DFT results

We ran r²SCAN on Y₂Ag₃ZnAl₄ (space group P4̄m2) and found that its nearest neighbours (Ag–Al) is 2.48 Å, its nearest neighbours (Zn–Al) is 2.57 Å and its nearest neighbours (Y–Al) is 3.24 Å.
When BaSrMgSbAs (space group Cmc2₁) is calculated with r2SCAN+rVV10, the nearest neighbours (Mg–As) is 2.82 Å, the nearest neighbours (Mg–Sb) is 2.83 Å, the nearest neighbours (Sr–Sb) is 3.24 Å and the nearest neighbours (Ba–As) is 3.30 Å.
We ran r²SCAN on Mg₅AgIn₂ (space group Imm2) and found that its nearest neighbours (Mg–Ag) is 2.87 Å and its nearest neighbours (In–In) is 2.99 Å.
When Ca₂Ni₁₆Ga (space group R3m) is calculated with r²SCAN, the nearest neighbours (Ni–Ga) is 2.34 Å, the nearest neighbours (Ni–Ni) is 2.35 Å and the nearest neighbours (Ca–Ni) is 2.94 Å.
When NbNi5Zn2 (space group I4/mmm) is calculated with r²SCAN, the nearest neighbours (Ni–Zn) is 2.50 Å, the nearest neighbours (Nb–Ni) is 2.55 Å and the nearest neighbours (Ni–Ni) is 2.55 Å.
We ran r²SCAN on Na₂SrCeF₈ (space group I4̄m2) and found that its nearest neighbours (Ce–F) is 2.28 Å, its nearest neighbours (Na–F) is 2.44 Å and its nearest neighbours (Sr–F) is 2.46 Å.
When Tl₂CdFeCl₆ (space group P4mm) is calculated with r2SCAN+U+rVV10, the nearest neighbours (Fe–Cl) is 2.45 Å, the nearest neighbours (Cd–Cl) is 2.50 Å and the nearest neighbours (Tl–Cl) is 3.49 Å.
We ran r²SCAN on LaBiO₂Te (space group I4mm) and found that its nearest neighbours (Bi–O) is 2.33 Å, its nearest neighbours (La–O) is 2.40 Å and its nearest neighbours (La–Te) is 3.48 Å.